Crystal, Case, Functional, Remark, Bader charge of Hf (ground state) [e], "Bader charge of Hf (with the core hole, counting its charge) [e]"
fluorinated monoclinic HfO2(-111) surface (18.3 F/nm²), "surface Hf atom (bonded to 3 O and 5 F, and to N of the adsorbate; 1.6 Å below the adsorbate-free surface's top heavy atom) beside intact adsorbed Hf(NMe2)4, coverage 0.76 per nm²", r²SCAN on r²SCAN+rVV10 geometries, "the surface is metastable, as it has a lower form; a bond of the surface opens", 2.71, 2.80